tetragonal Ba3MnS5 in I4/mcm by r2SCAN+rVV10 shifted to the HSE06 gap → calculated optical absorption onset relative to E_g 0.08 eV, E_onset (direct absorption, α = 10/μm) 1.28 eV, coefficient of direct absorption for 589 nm light 15 per μm, ideal solar cell efficiency η (thickness L = 0.5 μm, direct absorption) 28.1 %